- triclinic ordered Hf0.5Zr0.5O2 (P-1): DFT-r2SCAN shear modulus μ 98 GPa, elastic modulus 251 GPa
- TaS2 contact to monolayer ZrS3: r2SCAN+rVV10 with HSE06 band edges (remark: this method failed a lab check: a barrier's change between two contacts, against spectra) Schottky barrier to the conduction band 1.35 eV, Schottky barrier to the valence band 0.672 eV
- CaCo2O4 (Pnma): DFT-r2SCAN heat of formation -1.91 eV/atom
- ErIr3B2 (P6/mmm), (11-21) surface: DFT-r2SCAN vacuum work function 4.75 eV
- hexagonal TiB2(10-12) deposited on rock-salt MgO(100): r2SCAN+rVV10 shortest nearest-neighbor distance across the interface 2.00 Å, interface dipole potential step ΔV 1.65 eV
- hexagonal NbSe2(0001) deposited on tetragonal SnF4(001): r2SCAN+rVV10 (remark: this method failed a lab check: work of separation) work of separation 0.213 J/m²
- hexagonal MgB2(10-10) deposited on orthorhombic SrZrO3(001): r2SCAN+rVV10 shortest nearest-neighbor distance across the interface 1.39 Å, interface dipole potential step ΔV 0.984 eV
- C49-TiSi2 on GaSb(110): DFT-r2SCAN γ_int 0.834 J/m²
- Fm-3m KBr(100) on I4/mmm CaO2(001): r2SCAN+rVV10 with HSE06 band edges E_v(KBr) - E_v(CaO2) -0.312 eV, E_c(KBr) - E_c(CaO2) 0.0942 eV
- Fm-3m K2SiF6(110) on Cmcm Sr2Ta2O7(010): r2SCAN+rVV10 work of separation 0.527 J/m², shortest nearest-neighbor distance across the interface 2.43 Å, interface dipole potential step ΔV 0.288 eV
- cubic KCl(110)/rhombohedral Sr2NI(10-14): r2SCAN+rVV10 with HSE06 band edges E_v(KCl) - E_v(Sr2NI) -3.84 eV, E_c(KCl) - E_c(Sr2NI) -0.0441 eV
- Ge(110)–Y interface: DFT-r2SCAN γ_int -2.59 J/m²